Computed values

| Crystal | Space group | System | Functional | Result |
|---|---|---|---|---|
| InSn4Sb7 | P3m1 | - | r²SCAN+rVV10 | ⟨ε_2^inter⟩ (λ = 800–2500 nm) 119.3; average C_abs/V of a small sphere in water (λ = 700–1350 nm) 1.3 μm² per μm³; average C_abs/V of a small sphere in water (λ = 400–700 nm) 6.0 μm² per μm³ |
| PbSn2PoTe2 | P3m1 | (01-13) surface | r²SCAN+rVV10 | surface energy σ 0.36 J m-2 |
| MgSi4C4 | R-3m | - | HSE06 | formation energy per atom -0.18 eV atom⁻¹ |
| CaMg4PdAl | Cmcm | - | r2SCAN | formation energy per atom -0.26 eV atom⁻¹ |
| SiP | P-6c2 | carriers: electrons | HSE06 | effective mass m* of electrons along the axis of smallest mass from the HSE06 hybrid functional 0.28 m0; m_e* (HSE06, heaviest direction) 19 m0; assured electron density-of-states effective mass (HSE06) 3.15 m0; N_v*K* (electrons, HSE06) 20.9; assured electron complexity factor (HSE06) 20.9; HSE06 minimum direct CB1–CB2 splitting near the CBM 0.00 eV |
| Ti2O2N | C2/c | - | r²SCAN, for the best-conducting or the mean polarisation | energy of the lowest-lying plasmon mode for the most conducting or the mean polarization 1.93 eV |
| Lu3HfPt4Sn4 | P-43m | - | r2SCAN | volume per atom 22.7 Å^3/atom |
| MnPdPt2O6 | P2/m | - | r²SCAN+U | crystallographic density D_x 9.47 g/cm^3; formation energy ΔE_cp relative to the most competing phases 41 meV atom⁻¹ |